DFT results

[PBEsol on HSE06 geometries] β-gallium oxide in C2/m, S_O–In_Ga, charge +1, spin 1/2, on the O site with 3 Ga at a mean 1.91 Å and the Ga site with 6 O at a mean 2.00 Å, about C1 symmetry, nucleus: O with 3 Ga at 1.89 to 2.09 Å, 2.39 Å from the atom with the most spin (remark: this charge is never the stable one): ¹⁷O hyperfine coupling (Axx + Ayy + Azz)/3 = -72.2 MHz, A_dip(¹⁷O) (A∥ = A_iso + 2A_dip) = -49.3 MHz, spin-up minus spin-down electron count in the atom's Voronoi cell = 0.315 electrons
[r2SCAN on HSE06 geometries] bixbyite indium oxide in Ia-3, Sn_In–N_O, charge +1, spin 1/2, on the In site with 6 O at a mean 2.18 Å, about C1 symmetry, nucleus: O with 4 In at 2.10 to 2.24 Å, 2.92 Å from the atom with the most spin (remark: in a test radical the isotropic part was over 25% off the all-electron value): ¹⁷O hyperfine coupling (Axx + Ayy + Azz)/3 = -6.36 MHz, A_dip(¹⁷O) (A∥ = A_iso + 2A_dip) = -7.19 MHz
[r2SCAN on HSE06 geometries] MgO in Fm-3m, Cr on Mg's site, charge +2, spin 1, about C2h symmetry, nucleus: O with 6 Mg at 2.09 to 2.12 Å, 3.62 Å from the atom with the most spin, mean of 4 alike (remark: in a test radical the isotropic part was over 25% off the all-electron value): ¹⁷O hyperfine coupling (Axx + Ayy + Azz)/3 = -0.11 MHz, A_dip(¹⁷O) (A∥ = A_iso + 2A_dip) = -0.17 MHz
[DD-PBE0 on HSE06 geometries] monoclinic zirconia in P21/c, V_O–Sr_Zr, charge +1, spin 1/2, on the O site with 3 Zr at a mean 2.09 Å, about C1 symmetry, nucleus: O with 4 Zr at 2.17 to 2.27 Å, 2.82 Å from the atom with the most spin (remark: this charge is never the stable one): ¹⁷O hyperfine coupling (Axx + Ayy + Azz)/3 = -3.91 MHz, A_dip(¹⁷O) (A∥ = A_iso + 2A_dip) = -3.69 MHz, ¹⁷O nuclear quadrupole coupling e²Qq/h = -0.87 MHz, spin-up minus spin-down electron count in the atom's Voronoi cell = 0.020 electrons
[r2SCAN on HSE06 geometries] cubic yttrium oxide, Al_Y–Al_Y, charge +1, spin 1/2, on the Y site with 6 O at a mean 2.28 Å and the Y site with 6 O at a mean 2.28 Å, about C1 symmetry, nucleus: O with 1 Al at 1.85 Å and 3 Y at 2.34 to 2.38 Å, 2.48 Å from the atom with the most spin (remark: a lower, rearranged state exists; in a test radical the isotropic part was over 25% off the all-electron value): ¹⁷O hyperfine coupling (Axx + Ayy + Azz)/3 = -29.9 MHz, A_dip(¹⁷O) (A∥ = A_iso + 2A_dip) = -20.1 MHz
[DD-PBE0 on HSE06 geometries] α-alumina in R-3c, Hf_Al–C_O, charge 0, spin 1/2, about C1 symmetry, nucleus: O with 4 Al at 1.86 to 1.97 Å, 2.63 Å from the atom with the most spin: ¹⁷O hyperfine coupling (Axx + Ayy + Azz)/3 = -25.4 MHz, A_dip(¹⁷O) (A∥ = A_iso + 2A_dip) = -5.40 MHz, ¹⁷O nuclear quadrupole coupling e²Qq/h = 2.19 MHz, spin-up minus spin-down electron count in the atom's Voronoi cell = 0.035 electrons
[r2SCAN on HSE06 geometries] quartz (silica) in P3221, Hf_Si–Ge_Si, charge -1, spin 1/2, about C1 symmetry, nucleus: O with 1 Si at 1.61 Å, 1 Ge at 1.96 Å and 1 Hf at 2.55 Å, 1.96 Å from the atom with the most spin (remark: a lower, rearranged state exists; in a test radical the isotropic part was over 25% off the all-electron value): ¹⁷O hyperfine coupling (Axx + Ayy + Azz)/3 = -138 MHz, A_dip(¹⁷O) (A∥ = A_iso + 2A_dip) = -24.9 MHz
[PBEsol on HSE06 geometries] ordered Hf0.5Zr0.5O2 in Pc, C_O–Al_Hf, polar orthorhombic phase, Hf and Zr in alternate (001) planes, charge 0, spin 1/2, on the O site with 2 Hf and 1 Zr at a mean 2.11 Å, about C1 symmetry, nucleus: O with 1 Hf at 2.03 Å and 2 Zr at 2.04 to 2.13 Å, 3.06 Å from the atom with the most spin: ¹⁷O hyperfine coupling (Axx + Ayy + Azz)/3 = -9.87 MHz, A_dip(¹⁷O) (A∥ = A_iso + 2A_dip) = -2.06 MHz, ¹⁷O nuclear quadrupole coupling e²Qq/h = -0.79 MHz, spin-up minus spin-down electron count in the atom's Voronoi cell = 0.018 electrons
[r2SCAN on HSE06 geometries] baddeleyite-type hafnium oxide, Ti_Hf–In_Hf, charge 0, spin 1/2, about C1 symmetry, nucleus: O with 1 Ti at 1.89 Å and 2 Hf at 2.15 to 2.19 Å, 2.59 Å from the atom with the most spin (remark: a lower, rearranged state exists; in a test radical the isotropic part was over 25% off the all-electron value): ¹⁷O hyperfine coupling (Axx + Ayy + Azz)/3 = -19.3 MHz, A_dip(¹⁷O) (A∥ = A_iso + 2A_dip) = -15.8 MHz
[r2SCAN on HSE06 geometries] zircon-type hafnium silicate, V_O–P_Si, charge 0, spin 1/2, about Cs symmetry, nucleus: O with 1 P at 1.64 Å and 2 Hf at 2.14 to 2.24 Å, 4.3 Å from the atom with the most spin, mean of 2 alike (remark: this charge is never the stable one; in a test radical the isotropic part was over 25% off the all-electron value): ¹⁷O hyperfine coupling (Axx + Ayy + Azz)/3 = -39.1 MHz, A_dip(¹⁷O) (A∥ = A_iso + 2A_dip) = -4.83 MHz
[r2SCAN on HSE06 geometries] A-type lanthanum oxide, Fe_La, charge +2, spin 7/2, about Cs symmetry, nucleus: O with 1 Fe at 1.91 Å and 3 La at 2.36 to 2.43 Å, 1.91 Å from the atom with the most spin (remark: in a test radical the isotropic part was over 25% off the all-electron value): ¹⁷O hyperfine coupling (Axx + Ayy + Azz)/3 = -10.3 MHz, A_dip(¹⁷O) (A∥ = A_iso + 2A_dip) = -1.90 MHz
[PBEsol on HSE06 geometries] tetragonal strontium titanate, Os_Ti, charge +3, spin 1/2, about C1 symmetry, nucleus: O with 2 Ti at 1.89 to 2.02 Å and 4 Sr at 2.74 to 2.78 Å, 4.35 Å from the atom with the most spin (remark: some of the distortion may be the host's own): ¹⁷O hyperfine coupling (Axx + Ayy + Azz)/3 = -1.05 MHz, A_dip(¹⁷O) (A∥ = A_iso + 2A_dip) = -1.61 MHz, ¹⁷O nuclear quadrupole coupling e²Qq/h = -0.48 MHz, spin-up minus spin-down electron count in the atom's Voronoi cell = 0.010 electrons
[PBEsol on HSE06 geometries] tetragonal germanium dioxide, Sc_Ge, charge 0, spin 1/2, about Cs symmetry, nucleus: O with 3 Ge at 1.87 to 1.92 Å, 2.55 Å from the atom with the most spin, mean of 2 alike: ¹⁷O hyperfine coupling (Axx + Ayy + Azz)/3 = -1.57 MHz, A_dip(¹⁷O) (A∥ = A_iso + 2A_dip) = -6.56 MHz, ¹⁷O nuclear quadrupole coupling e²Qq/h = 7.16 MHz, spin-up minus spin-down electron count in the atom's Voronoi cell = 0.038 electrons
[PBEsol on HSE06 geometries] ZnO (zinc oxide), Mo_Zn, charge +3, spin 1/2, about Cs symmetry, nucleus: O with 1 Mo at 1.86 Å and 3 Zn at 2.10 to 2.20 Å, 1.86 Å from the atom with the most spin, mean of 2 alike: ¹⁷O hyperfine coupling (Axx + Ayy + Azz)/3 = -0.56 MHz, A_dip(¹⁷O) (A∥ = A_iso + 2A_dip) = -8.83 MHz, ¹⁷O nuclear quadrupole coupling e²Qq/h = 2.34 MHz, spin-up minus spin-down electron count in the atom's Voronoi cell = 0.054 electrons